{"formula": "Zn4ZrSb2As2", "sg": "P4/mmm", "xc": "MACE-MPA-0 (machine-learned potential)", "energy of formation [eV per atom]": -0.11}
{"formula": "Cd3S2Se", "sg": "I4/mmm", "xc": "DFT (PBEsol)", "energy of formation [eV per atom]": -0.52}